DFT results

With rev-vdW-DF2, we obtain for Sr2FeAuO6 (space group R-3) (remark: not the ground state) a calculated VBM–CBM gap of 0.00 eV.
Calculations on Cd3STe2 (space group C2) (on the lattice of Hg3STe2) with r2SCAN meta-GGA yield a mean nearest-neighbour distance of 2.786 Å and an average distance from the Cd site to its first coordination shell of 2.815 Å.